When ordered InP0.4As0.6 [No. 119] is calculated with PET-OMat-S (machine-learned potential), the formation energy is -0.23 eV/atom.
We ran TM on ordered SnSi2.5Ge1.5C2 [No. 160] (under an applied pressure of 0.5 GPa) and found that its average DOS within approximately ±0.4 eV of the Fermi level is 0.190 states/eV per atom.
We ran HSE06+D3 on CB4Cl6O [No. 160] (under an applied pressure of 2 GPa) and found that its theoretical electronic band gap is 5.30 eV.
We ran r2SCAN-L on Hf2Ti2BiSb [No. 107] and found that its formation energy is -0.29 eV/atom.
We ran HSE06 on Mn3Co2PtNi2 [No. 69] (remark: doubtful: the cell isn't fully relaxed) and found that its theoretical electronic band gap is 0.00 eV.
When CoFe3N4 [Pmm2] is calculated with MACE-MPA-0 (machine-learned potential), the energy per atom referenced to the Pc atomic arrangement is -3.559 meV/atom.
When PbCdSTe [No. 160] is calculated with OFR2 (remark: doubtful: the gap is so narrow that the bands may be inverted), the hole effective mass mh* harmonically averaged over directions is 0.334 mₑ.
When BeZnSeTe [No. 17] is calculated with PET-OMAD-S (machine-learned potential), the energy per atom referenced to the Pmm2 atomic arrangement is -1.620 meV/atom.
We ran HSE06 on Ru3CoCu6Al2 [Cm] and found that its net magnetic moment μ is 0.36 Bohr magnetons per atom.
We ran PET-OMat-S (machine-learned potential) on MnGa2PO8 [Cmmm] and found that its Hill shear modulus is 95.22 GPa, its Young's modulus (Voigt–Reuss–Hill average) is 241.2 GPa, its ν (Hill average) is 0.266, its longitudinal sound velocity vl (polycrystalline) is 7.676 km s⁻¹, its polycrystalline shear wave velocity is 4.331 km s⁻¹ and its Debye temperature (elastic) is 674.1 K.
We ran r2SCAN+rVV10 on Ti8Ni [No. 139] and found that its average DOS within approximately ±0.2 eV of the Fermi level is 1.637 states/eV per atom.
We ran rev-vdW-DF2 on SiH2F2 [No. 15] and found that its formation energy is -1.57 eV/atom.